HfTi2Nb6WSe16 [P-6m2, #187] | r2SCAN+rVV10 | net spin moment: 0.0 Bohr magnetons per atom
Yb2MnFeO6 [P2_1/c, #14] | HSE06 hybrid DFT | calculated smallest direct gap: 1.05 eV